Computed values

We ran DFT (PBEsol) on WGeSi (space group Cm) (under uniaxial strain of +0.8% in the [001] direction) and found that its density of electronic states g(E) within roughly 0.4 eV on either side of the Fermi level is 0.202 states/eV per atom, its strain energy per atom is 1.103 meV/atom and its longitudinal stress in uniaxial tension (+) or compression (−) is 3.071 GPa.
When Mn₃Co₆Ga₂Si (space group I4/mmm) is calculated with DFT (PBEsol), the density of electronic states g(E) within roughly 0.4 eV on either side of the Fermi level is 0.493 states/eV per atom, the spin polarisation in the vicinity of the Fermi level is 67.71 % and the highest spin magnetic moment among all atomic sites is 2.800 Bohr magnetons.
We ran r2SCAN meta-GGA on Ca₃Sn₂Te₇ (space group I4/mmm) (under 2 GPa) and found that its density of electronic states g(E) within roughly 0.4 eV on either side of the Fermi level is 0.398 states/eV per atom.
We ran DFT (PBEsol) on RhPtO₄ (space group Pmmm) (+1.2% equibiaxial strain in (001)) and found that its density of electronic states g(E) within roughly 0.4 eV on either side of the Fermi level is 0.612 states/eV per atom.
When Hf₂Zr₃TaN₆ (space group P3m1) (-3% equibiaxial strain in (0001)) is calculated with AM05, the density of electronic states g(E) within roughly 0.4 eV on either side of the Fermi level is 0.300 states/eV per atom, the strain energy per atom is 40.44 meV/atom and the mean in-plane stress (negative in compression) is -19.92 GPa.
We ran DFT (PBE) on MgCdSn₂O₄ (space group P3m1) and found that its density of electronic states g(E) within roughly 0.4 eV on either side of the Fermi level is 0.173 states/eV per atom.
We ran DFT (PBE) on Be12Zr (space group I4/mmm) and found that its density of electronic states g(E) within roughly 0.4 eV on either side of the Fermi level is 0.186 states/eV per atom.
We ran DFT (PBEsol) on Co₅Ni₃SiGe₃ (space group P3m1) (under 4 GPa) and found that its density of electronic states g(E) within roughly 0.4 eV on either side of the Fermi level is 0.820 states/eV per atom, its spin polarisation in the vicinity of the Fermi level is -8.68 % and its highest spin magnetic moment among all atomic sites is 0.374 Bohr magnetons.
We ran DFT (PBEsol) on Ta₄WMo₃N₈ (space group C2/m) (+2.25% biaxial (010) strain at constant perpendicular cell length) and found that its density of electronic states g(E) within roughly 0.4 eV on either side of the Fermi level is 0.425 states/eV per atom, its strain energy per atom is 27.32 meV/atom and its mean in-plane stress (negative in compression) is 18.24 GPa.
When ZrTi₅N₆ (space group C2/m) (+2% equibiaxial strain in (001)) is calculated with DFT (PBEsol), the density of electronic states g(E) within roughly 0.4 eV on either side of the Fermi level is 0.435 states/eV per atom.
When Sc₃Co₂Si₃ (space group Cmcm) is calculated with TPSS, the density of electronic states g(E) within roughly 0.4 eV on either side of the Fermi level is 0.666 states/eV per atom.
When HfMn₂ (space group P6₃/mmc) is calculated with LAK, the density of electronic states g(E) within roughly 0.4 eV on either side of the Fermi level is 1.119 states/eV per atom.